Computed values

When gas-phase CHF$_2$⁺ formation via e⁻ + CF$_3$CHFCHF$_2$ → CF$_3$CHF + CHF$_2$⁺ + 2e⁻ (parent molecule: 1,1,1,2,3,3-hexafluoropropane) is calculated with r2SCAN-D4//ωB97X-D3(BJ), the 0 K thermochemical limit for the reaction is 12.35 eV. We ran PBE0-D3(BJ) on the gas-phase reaction AlBrI2 → AlI2 + Br (remark: not checked against measurements) and found that its ΔH_298K of reaction is 388.3 kJ/mol and its reaction entropy at 298 K and 1 bar is 133 J/(mol K). When gaseous Co(O)H2 (name: dihydridooxocobalt) is calculated with ωB97X-D3(BJ) (remark: a species has a lower, rearranged form; the neutral has a lower form), the harmonic wave number ν̃ of vibration 1 of 6 in order of increasing energy is 502 cm⁻¹, the harmonic wave number ν̃ of vibration 2 of 6 in order of increasing energy is 546 cm⁻¹, the harmonic wave number ν̃ of vibration 3 of 6 in order of increasing energy is 634 cm⁻¹, the harmonic wave number ν̃ of vibration 4 of 6 in order of increasing energy is 1062 cm⁻¹, the harmonic wave number ν̃ of vibration 5 of 6 in order of increasing energy is 2135 cm⁻¹ and the harmonic wave number ν̃ of vibration 6 of 6 in order of increasing energy is 2136 cm⁻¹. We ran HSE06 ΔSCF on r2SCAN geometries on an O atom (neighbours Ga at 1.84 Å (which has 4 O), Ga at 1.88 Å (4 O), In at 2.24 Å (6 O); 3.07 Å from the defect) at an O vacancy holding one H (charge -1; as H on metal; the missing O was bonded to 1 In and 2 Zn; nearest metals Zn at 1.9 Å, In at 2.4 Å, Zn at 2.8 Å, Ga at 3.2 Å and Ga at 3.4 Å) in amorphous InGaZnO4 of low density (5.24 g/cm³) (remark: not checked against measurements; a learned potential made the glass; metals trap two of the electrons, and in HSE06 such forms are almost never as stable as charge +1; without the cell's charged background, about 0.2 eV higher per unit of positive charge) and found that its core-electron binding energy shift ΔCEBE of O 1s from the O mean in the defect-free film is 0.35 eV. We ran r2SCAN on HSE06 geometries on C$_\text{N}$ in wurtzite AlN (+2 charge state, S = 1/2, symmetry close to Cs) (remark: this charge is never the stable one; the ground state is unsure) and found that its sum of Al atomic spin populations is 0.14 electrons, its sum of C atomic spin populations is 0.60 electrons and its sum of N atomic spin populations is 0.26 electrons. When Si–O bond cleavage in Si(OH)$_2$F-OSi(OH)$_3$ (SiO$_2$ cluster model) by HF with HCl in aqueous solution (associative reaction path, 1 M etchant as a preformed complex, 3 added explicit waters) is calculated with B3LYP-D4/C-PCM (remark: this method missed its lab check), the free energy rise between the two structures that determine the ωB97M-V barrier (25 °C) is 28.5 kJ/mol. We ran r2SCAN ΔSCF on HSE06 geometries on an added F atom (bonded to 2 Hf at 2.04 to 2.11 Å with an angle of 131°; 2.4 Å into the amorphous HfO2 from the interface) at an O vacancy with added 2 F (charge 0; 0.8 Å into the amorphous HfO2 from the interface) in a stack of a-HfO$_2$/a-InGaZnO$_4$ stack (remark: atoms' shifts narrowly missed their lab check; one small model of the interface; includes a wider rearrangement of the stack; atoms move off their sites) and found that its F 1s BE vs. amorphous InGaZnO$_4$ VBM (calibrated to one measured line) is 682.79 eV. When the reaction Si-H* + MoOF4 → Si-(MoOF4·H)* on Si(100)-(2×1), with one H on each dimer atom (1.18 nm² cell, gas at 10 Pa) is calculated with transition-state theory on optB88-vdW//r2SCAN+rVV10 (remark: r2SCAN+rVV10 missed its lab check on sticking probabilities; an electron probably moves on adsorption; with estimated vibrations), the log10 of the forward rate constant from the adsorbed state (s⁻¹) at 250 °C is 2.8.